First-principles data

[rev-vdW-DF2] C6H6 on Si-terminated Mo5Si3(110): shortest C-Si distance (adsorbate C, surface Si) = 1.94 Å, shortest C-Mo distance (adsorbate C, surface Mo) = 2.38 Å, longest C–C bond in the adsorbed species = 1.54 Å
[HSE06 on r2SCAN+rVV10 geometries] t-ZrO2:Be (P42/nmc) with 3.12% Be on the cation sublattice and 1.56% charge-compensating V_O on the O sublattice, epitaxially strained to the (111) plane of the polar phase at -2% biaxial strain, in its own lowest-energy orientation, single Zr31BeO63 SQS (remark: not checked against measurements): theoretical E_gap (counting any defect levels) = 5.7 eV
[PBE0-D3(BJ)] gas-phase reaction SiCl2(NMe3) → SiCl2 + NMe3 (remark: not checked against measurements): enthalpy of bond dissociation at 298 K = 118.8 kJ mol⁻¹, entropy change of the reaction at 298 K and 1 bar = 168 J/(mol K)
[PBEsol on rescaled r2SCAN geometries] Cu in Fm-3m, free-standing 1.24 nm thick (111) film, 6 atomic layers, with 9 F atoms/nm² adsorbed in an ordered layer on the top face (remark: this method missed its lab check on elements' work functions): average work function of the top and bottom surfaces = 5.69 eV
[detailed balance with unit sticking on RPBE//rev-vdW-DF2] AlI3 on Al-terminated Al3Ta(110) (remark: the same calculation in rev-vdW-DF2 missed its lab check on binding energies): log₁₀ of the desorption rate coefficient in s⁻¹ at 200 °C = 1.2, log₁₀ of the desorption rate coefficient in s⁻¹ at 300 °C = 3.9, log₁₀ of the desorption rate coefficient in s⁻¹ at 400 °C = 5.8
[rev-vdW-DF2 on r2SCAN+rVV10 geometries] 1T-PtSe2 monolayer, free-standing, with one top-side Se point vacancy and one Sn atom (remark: the same calculation in r2SCAN+rVV10 missed its lab check; may not be converged): E_bind at the most favourable binding site, free-atom reference, positive when bound = 3.83 eV, ETS (through-sheet penetration, free atom = 0) = -2.09 eV, energy relative to an adatom on the pristine sheet at its deepest site = -2.12 eV, energy at the top of the pass-through path measured from the adatom state on the pristine monolayer = -0.38 eV
[ωB97M-V/SMD//B3LYP-D4 with no outer waters] aqueous [Ru(NH3)(OH)4(H2O)] complex, oct., spin mult. 3: Wiberg index of the ruthenium–ammine bond = 0.36, lowest Ru–OH WBI = 0.60, greatest Wiberg bond index from Ru to a hydroxido ligand = 0.70, ruthenium–water Wiberg bond order (WBO) = 0.24
[HSE06 ΔSCF on r2SCAN+rVV10 geometries] clean surface of Al2O3 in the amorphous phase (remark: one small patch, and a learned potential made the glass; its calibration, in a metal, may not carry over): bulk-like Al 2p3/2 binding energy at about 4 Å depth (vacuum-level reference, calibrated using one measured line) = 79.96 eV
[DD-RSH-CAM + a hydrogenic model with r2SCAN's band mass] zinc-blende AlAs in F-43m, #216, carbon dopant on an arsenic site (CAs) (remark: this method missed its lab check): acceptor level (0/-1) above Ev = 0.10 eV, acceptor level (0/-1) below Ec = 2.14 eV
[HSE06 (partly with r2SCAN force constants) + T-matrix and Boltzmann transport] β-Ga2O3 in C2/m, As on Ga's site, octahedral Ga site, neutral, 1e20 defects/cm³ (remark: the same calculation in r2SCAN missed its lab check): average phonon-defect relaxation rate 1/τ at 1.5 THz, mass mismatch only = 0.0025 ns⁻¹, average phonon-defect relaxation rate 1/τ at 2 THz, mass mismatch only = 0.0096 ns⁻¹, average phonon-defect relaxation rate 1/τ at 3 THz, mass mismatch only = 0.059 ns⁻¹, average phonon-defect relaxation rate 1/τ at 4 THz, mass mismatch only = 0.54 ns⁻¹, average phonon-defect relaxation rate 1/τ at 6 THz, mass mismatch only = 0.50 ns⁻¹
[r2SCAN+rVV10] amorphous Si3N4 with 4.3 NH2 and 4.3 NH per 100 Å² of surface, reaction N-H* + Ru(EtCp)(NC4H4) → N-Ru(NC4H4)* + EtCpH (Ru(EtCp)(NC4H4) = (ethylcyclopentadienyl)(pyrrolyl)ruthenium), 1.16 nm² supercell (remark: not checked against measurements; its edge-sharing tetrahedra may be unusually reactive; one patch of a glass that a learned potential made; the slab has a lower form): reaction energy to the adsorbed products, relative to the separated reactants = 0.87 eV
[harmonic transition-state theory on optB88-vdW//rev-vdW-DF2] splitting of Mo(C6H6)(CO)2* into co-products Mo(CO)2* and C6H6* on the (110) face of molybdenum (remark: the same calculation in rev-vdW-DF2 missed its lab check on barriers; a much lower path may exist; DFT didn't follow the whole path): log₁₀ of the forward rate constant kf (s⁻¹) at 200 °C = -10.8, log₁₀ of the forward rate constant kf (s⁻¹) at 300 °C = -6.6, log₁₀ of the forward rate constant kf (s⁻¹) at 400 °C = -3.7, log10(k_rev/s⁻¹) at 300 °C, per site at unit coverages = -7.7
[rev-vdW-DF2] Pd_Ru in RuAl(100) (Al-terminated, site depth 1.3 Å) (remark: this method missed its lab check on pure metals): energy to replace one ruthenium atom with palladium using the elemental solids as reservoirs = -0.58 eV, ΔE_seg (this site minus the equivalent site at 4.3 Å depth) = 0.41 eV
[PBEsol with a finer k-mesh on r2SCAN+rVV10 geometries] a shorted capacitor of tetragonal (P4mm) BaTiO3 (001) between Rh(001) electrodes, 17 cation planes thick, ending in TiO2, fcc Rh strained to fit the film, abrupt single-domain model (remark: the same calculation in HSE06 missed its lab check; carriers spilled into the film in r2SCAN+rVV10, so barriers and fields reflect a pinned band edge, not the interface): Φn (P pointing away from the interface) = 0.24 eV, conduction-band offset from the electrode Fermi level (P toward the interface) = -0.22 eV, hole Schottky barrier height with polarization pointing away from the interface = 1.57 eV, Schottky barrier for holes ΦBp (P toward the contact) = 2.03 eV
[LAK on r2SCAN geometries] amorphous In-Zn-O with In:Zn = 1:1, In atom (bonded to 4 O; to 5 O without the defect; 2.31 Å from the defect) at an O vacancy (charge +2; the missing O was bonded to 4 In; nearest metals In at 2.1 Å, In at 2.3 Å, In at 2.3 Å, In at 2.6 Å and Zn at 3.0 Å) (remark: such values missed their lab check, which had only other elements; a learned potential made the glass; the sign means little, as η is near 1): nuclear quadrupole interaction constant C_Q(¹¹⁵In) = 95 MHz
[r2SCAN+rVV10] freestanding (110)-oriented HfO2 thin film 8 cation layers thick, cut from the ferroelectric orthorhombic Pca2_1 phase, polar c direction, ε∥ = +1.5% (biaxial), both faces bare (remark: not checked against measurements): in-plane stress along the 5.11 Å cell edge in the bulk crystal at the same strain (tensile positive) = 6.77 GPa, transverse in-plane stress in an equally strained bulk crystal (⊥ to the cell's 5.11 Å side, tension taken as positive) = 6.60 GPa, unsigned in-plane shear stress of the strain-matched bulk in the direction of the 5.11 Å cell edge = 0.03 GPa, surface stress f along the 5.11 Å cell axis (f > 0 for tension) = -2.63 N/m, in-plane surface stress normal to the 5.11 Å lattice vector (positive = tensile) = 0.77 N/m, absolute off-diagonal component of the surface stress tensor, with one axis along the 5.11 Å cell edge = 0.01 N/m
[rev-vdW-DF2] splitting of CHOH* into co-products CH* and OH* on the (211) face of iridium (remark: this method missed its lab check): activation barrier relative to the adsorbed reactant = 0.88 eV
[ωB97M-V//ωB97X-D3(BJ)] gas-phase DEA reaction PdBr2 + e⁻ → PdBr + Br⁻ (remark: not checked against measurements): 0 K thermochemical threshold energy = -1.66 eV
[ωB97M-V/SMD//B3LYP-D4 with 12 explicit outer waters] aqueous [Cu(C5H7O2)(OH)(H2O)3] complex, octahedral, doublet, ligand bound by 2 carbonyl O; ligand, in any protonation state: acetylacetonate: total IAO charge on the outer water molecules = -0.11 e
[ωB97M-V//PBE0-D3(BJ)] gas-phase reaction ZrMe2 → ZrMe + Me (remark: not checked against measurements; spin-contaminated; a ground state's spin is unsure): enthalpy of bond dissociation at 298 K = 291.4 kJ mol⁻¹, Gibbs energy change on reaction at 298 K and 1 bar = 251 kJ mol⁻¹, Gibbs energy change on reaction at 500 K and 1 bar = 223 kJ mol⁻¹, Gibbs energy change on reaction at 700 K and 1 bar = 195 kJ mol⁻¹
[r2SCAN+rVV10] a shorted capacitor of tetragonal (P4mm) PbTiO3 (001) between SrO-ended SrRuO3(001) electrodes, 17 cation planes thick, ending in TiO2, cubic perovskite SrRuO3 strained to fit the film, abrupt single-domain model, planes counted from the interface that the polarization points away from (remark: not checked against measurements): layer-resolved density of states at EF for cation layer 7 = 4.4e-07 per eV per cation, layer-resolved density of states at EF for cation layer 8 = 6.8e-08 per eV per cation, layer-resolved density of states at EF for cation layer 9 = 1.9e-07 per eV per cation, layer-resolved density of states at EF for cation layer 10 = 4.2e-08 per eV per cation, layer-resolved density of states at EF for cation layer 11 = 2.5e-06 per eV per cation, layer-resolved density of states at EF for cation layer 12 = 8.2e-07 per eV per cation
[HSE06] interstitial O defect in a metal/orthorhombic Hf0.5Zr0.5O2/metal sandwich with W(001) as both electrodes, 6.6 Å from the electrode's outer plane at interface 1, in the orthorhombic Hf0.5Zr0.5O2, 7.5×10¹³ per cm² (remark: one site in one model; the defect moves or rebonds away from this site; the charge is unsure): defect charge state with EF aligned to the electrode Fermi level = -2 e
[rev-vdW-DF2//r2SCAN+rVV10] H-passivated Si(100)-2×1 with each dimer atom bonded to one H, reaction Si-H* + Hacac → Si-acac* + H2 (Hacac = acetylacetone (enol)), 1.18 nm² supercell (remark: r2SCAN+rVV10 missed its lab check on barriers; a higher saddle may lie on the way): activation barrier relative to the adsorbed state = 1.25 eV, transition-state level, with the zero of energy at the separated reactants = 0.89 eV
[r2SCAN+rVV10//rev-vdW-DF2] the reaction CH3NCH* → CH3N* + CH* on Si/Ti-terminated C54-TiSi2(131) (axes a < b < c) (remark: not checked against measurements): ΔE_rxn (species adsorbed separately) = -1.05 eV
[HISS + transition-state theory with r2SCAN prefactors] H_i defect in amorphous In-Ga-Zn oxide, cation ratio In:Ga:Zn = 4:2:3 (remark: a learned potential made the glass; the activation energy is too high, to judge by measurements): standard deviation among samples of the activation energy of the defect diffusivity D, charge +1, 100 to 400 °C = 0.23 eV
[r2SCAN] argutite (GeO2), silver dopant on a germanium site (AgGe), minimum-energy configuration at every charge state (remark: not checked against measurements): donor level (+1/0) above Ev = 0.27 eV, rate of change with pressure of ET − EV for the (+1/0) level = 17 meV/GPa, d[EC − ε(+1/0)]/dP = 34 meV/GPa
[HSE06] Al7ScN8 in Cm, #8, titanium dopant on an aluminum site (TiAl), atomically ordered alloy, substitution at the 2a Wyckoff site, 4 neighbouring N atoms, average site–N distance 1.91 Å, atoms exchanged with the pure elements (remark: a hybrid suits this metal reservoir poorly; not checked against measurements): formation energy with the Fermi level at midgap = -0.12 eV, stable charge state q at midgap EF = 1 e, formation energy (charge +1, Fermi level at VBM) = -2.81 eV, formation energy (charge 0, Fermi level at VBM) = 0.67 eV, formation energy (charge -1, Fermi level at VBM) = 5.39 eV
[r2SCAN+rVV10//rev-vdW-DF2] the reaction CH2CHCHN(CH2)CH2* → CH2NCH2* + CH2CHCH* on Si-terminated NiSi2(111) (remark: the same calculation in rev-vdW-DF2 missed its lab check): activation barrier relative to the adsorbed reactant = 1.51 eV
[r2SCAN] monoclinic ZrO2 of space group P21/c doped with Nb at a 3.12% cation-site fraction and N at a 1.56% anion-site fraction, zero stress, one Zr31NbO63N special quasirandom structure (SQS) (remark: not checked against measurements): theoretical E_gap (counting any defect levels) = 3.6 eV
[harmonic transition-state theory on r2SCAN+rVV10//rev-vdW-DF2] CN* → C* + N* on Al/Ni-terminated NiAl(110) (remark: the same calculation in rev-vdW-DF2 missed its lab check on barriers): log₁₀ of the forward rate constant kf (s⁻¹) at 200 °C = -8.8, log₁₀ of the forward rate constant kf (s⁻¹) at 300 °C = -5.1, log₁₀ of the forward rate constant kf (s⁻¹) at 400 °C = -2.5, log10(k_rev/s⁻¹) at 300 °C, per site at unit coverages = -3.6
[rev-vdW-DF2] CH2CHCH2 on Si-terminated RhSi(011) (MnP prototype, axes b < a < c): total net Bader charge summed over the adsorbate atoms = -0.65 e, ΔWF on adsorption, 1.58 nm² per adsorbate = -0.43 eV, highest harmonic wavenumber of the adsorbate = 3064 cm-1
[transition-state theory on r2SCAN+rVV10] model of the native oxide film on cobalt, wurtzite CoO(0001) with bridging OH at a surface density of 5.7 nm⁻², MoCl5 adsorbed on a full inhibitor layer of acetic acid (bound by AcOH + OH* → C2H3O2* + H2O; 5.7 per nm²), surface cell area 1.40 nm², p = 10 Pa (remark: not checked against measurements; its electronic state is in doubt; the adsorbed precursor is ionized, so this holds only at about one per cell; with estimated vibrations): log10(θ) at adsorption-desorption equilibrium for the intact molecule, 400 °C, reactions ignored = -6.4